Relaxed structures from a DFT study of atomic Si adsorbed on Si-terminated IrSi(011) (axes b < a < c) precovered with 7.6 Si per nm²

They can include metastable forms and reference structures, such as a clean host or a free molecule. Learned potentials proposed many of the starting structures, and made any amorphous part.

A slab (Ir48Si61), relaxed in rev-vdW-DF2 with the first 48 atoms held:
109
Lattice="13.176 0 0 -5.5698 11.9409 0 0 0 22.5" pbc="T T F"
Si 6.923 2.416 6
Si -0.296 2.818 6
Si 2.237 5.401 6
Si 8.194 5.803 6
Si -2.449 8.386 6
Si 3.507 8.788 6
Si 6.04 11.371 6
Si -1.179 11.774 6
Ir 0.398 0.6 6.788
Ir 4.62 2.107 6.788
Ir 8.888 3.585 6.788
Ir -0.066 5.092 6.788
Ir 4.201 6.571 6.788
Ir 8.423 8.078 6.788
Ir -0.485 9.556 6.788
Ir 3.737 11.063 6.788
Ir 6.696 0.194 7.05
Ir 10.963 1.672 7.05
Ir 2.009 3.179 7.05
Ir 6.277 4.657 7.05
Ir -2.677 6.164 7.05
Ir 1.59 7.643 7.05
Ir 5.812 9.15 7.05
Ir -3.096 10.628 7.05
Si 2.703 0.961 7.837
Si 8.66 1.364 7.837
Si 11.193 3.947 7.837
Si 3.973 4.349 7.837
Si 6.506 6.932 7.837
Si -0.713 7.334 7.837
Si 1.82 9.917 7.837
Si 7.777 10.319 7.837
Si 12.434 0.724 8.916
Si 5.215 1.126 8.916
Si 7.747 3.709 8.916
Si 0.528 4.111 8.916
Si 3.061 6.694 8.916
Si 9.018 7.096 8.916
Si -1.625 9.68 8.916
Si 4.331 10.082 8.916
Ir 10.131 0.415 9.704
Ir 1.222 1.894 9.704
Ir 5.444 3.401 9.704
Ir 9.712 4.879 9.704
Ir 0.758 6.386 9.704
Ir 5.025 7.864 9.704
Ir -3.929 9.371 9.704
Ir 0.339 10.849 9.704
Ir 2.843 4.498 9.948
Ir 3.314 0 10.026
Ir 7.531 1.52 9.956
Ir -1.38 2.985 10.03
Ir 7.115 5.973 10.024
Ir -1.839 7.489 9.958
Ir 6.644 10.467 9.958
Ir 2.436 8.961 10.067
Si 3.52 2.299 10.726
Si 9.516 2.642 10.717
Si -1.174 5.286 10.731
Si 4.841 5.632 10.699
Si 7.312 8.267 10.746
Si 0.15 8.61 10.727
Si 2.632 11.267 10.725
Si -4.534 11.592 10.693
Si 0.045 1.99 11.794
Si 6.023 2.489 11.834
Si 8.537 4.99 11.81
Si 1.331 5.467 11.825
Si -3.358 8.447 11.838
Si -0.817 10.943 11.814
Si 5.132 11.418 11.831
Si 3.897 7.947 11.863
Ir 2.029 3.202 12.546
Ir 6.731 0.23 12.563
Ir -2.643 6.199 12.559
Ir 5.847 9.17 12.6
Ir 3.615 5.659 12.728
Ir 8.306 2.72 12.801
Ir -1.063 8.683 12.814
Ir 7.426 11.675 12.758
Ir 4.085 1.219 12.867
Ir 10.967 1.697 12.882
Ir -0.61 4.201 12.876
Ir 6.28 4.692 12.879
Ir 7.873 7.187 12.891
Ir 1.598 7.65 12.89
Ir 3.191 10.175 12.856
Ir -3.089 10.648 12.862
Si 1.772 0.974 13.551
Si 10.247 3.98 13.574
Si 0.894 9.932 13.606
Si 9.09 0.46 13.733
Si 4.379 3.455 13.698
Si 8.171 9.432 13.706
Si -0.273 6.415 13.756
Si 5.566 6.926 13.789
Si 5.389 0.16 14.646
Si 0.694 3.094 14.632
Si 9.182 6.131 14.647
Si 12.33 1.052 14.738
Si 2.809 6.743 14.738
Si 4.602 9.455 14.678
Si 7.515 3.978 14.8
Si -1.868 9.94 14.805
Si 7.426 1.442 14.982
Si 2.693 4.332 15.035
Si -1.951 7.41 14.978
Si 6.672 10.574 15.08
Si 4.666 7.493 15.997

A slab (Ir48Si61), relaxed in rev-vdW-DF2 with the first 48 atoms held:
109
Lattice="13.176 0 0 -5.5698 11.9409 0 0 0 22.5" pbc="T T F"
Si 6.923 2.416 6
Si -0.296 2.818 6
Si 2.237 5.401 6
Si 8.194 5.803 6
Si -2.449 8.386 6
Si 3.507 8.788 6
Si 6.04 11.371 6
Si -1.179 11.774 6
Ir 0.398 0.6 6.788
Ir 4.62 2.107 6.788
Ir 8.888 3.585 6.788
Ir -0.066 5.092 6.788
Ir 4.201 6.571 6.788
Ir 8.423 8.078 6.788
Ir -0.485 9.556 6.788
Ir 3.737 11.063 6.788
Ir 6.696 0.194 7.05
Ir 10.963 1.672 7.05
Ir 2.009 3.179 7.05
Ir 6.277 4.657 7.05
Ir -2.677 6.164 7.05
Ir 1.59 7.643 7.05
Ir 5.812 9.15 7.05
Ir -3.096 10.628 7.05
Si 2.703 0.961 7.837
Si 8.66 1.364 7.837
Si 11.193 3.947 7.837
Si 3.973 4.349 7.837
Si 6.506 6.932 7.837
Si -0.713 7.334 7.837
Si 1.82 9.917 7.837
Si 7.777 10.319 7.837
Si 12.434 0.724 8.916
Si 5.215 1.126 8.916
Si 7.747 3.709 8.916
Si 0.528 4.111 8.916
Si 3.061 6.694 8.916
Si 9.018 7.096 8.916
Si -1.625 9.68 8.916
Si 4.331 10.082 8.916
Ir 10.131 0.415 9.704
Ir 1.222 1.894 9.704
Ir 5.444 3.401 9.704
Ir 9.712 4.879 9.704
Ir 0.758 6.386 9.704
Ir 5.025 7.864 9.704
Ir -3.929 9.371 9.704
Ir 0.339 10.849 9.704
Ir 7.543 1.533 9.947
Ir 3.318 0.011 9.974
Ir -1.368 2.994 10.012
Ir 2.847 4.497 10.003
Ir 7.115 5.974 10.026
Ir -1.834 7.483 9.973
Ir 2.42 8.957 10.033
Ir 6.658 10.476 9.968
Si 9.535 2.653 10.699
Si 4.838 5.633 10.727
Si 7.319 8.271 10.748
Si 2.645 11.252 10.734
Si -4.534 11.621 10.716
Si 3.509 2.284 10.775
Si -1.176 5.285 10.763
Si 0.143 8.613 10.766
Si 0.104 2.063 11.834
Si 6.026 2.522 11.835
Si 8.583 5.038 11.81
Si 3.866 8.003 11.818
Si -3.321 8.443 11.814
Si -0.76 10.987 11.823
Si 5.164 11.45 11.835
Si 1.347 5.502 11.858
Ir 6.779 0.28 12.495
Ir 5.857 9.211 12.578
Ir -3.062 10.729 12.637
Ir 2.05 3.236 12.744
Ir -2.623 6.262 12.671
Ir 11.001 1.73 12.822
Ir 8.329 2.75 12.769
Ir 3.628 5.727 12.814
Ir 7.474 11.686 12.849
Ir 4.14 1.292 12.89
Ir -0.589 4.287 12.937
Ir 6.309 4.73 12.875
Ir 7.902 7.239 12.912
Ir 1.61 7.723 12.921
Ir -1.032 8.771 12.879
Ir 3.21 10.21 12.909
Si 10.266 3.98 13.567
Si 5.581 6.997 13.59
Si 9.094 0.519 13.685
Si 1.793 0.997 13.682
Si -0.295 6.531 13.725
Si 0.9 10.051 13.726
Si 4.433 3.503 13.751
Si 8.276 9.447 13.803
Si 5.662 0.19 14.695
Si 9.117 6.094 14.681
Si 4.518 9.147 14.666
Si -2.505 9.611 14.711
Si 12.232 1.057 14.765
Si 0.63 3.266 14.755
Si 7.611 4.005 14.757
Si 2.884 6.964 14.807
Si 6.549 10.484 15.008
Si 7.566 1.567 15.078
Si 2.793 4.435 15.105
Si -2.015 7.272 15.154
Si -2.275 11.929 15.234
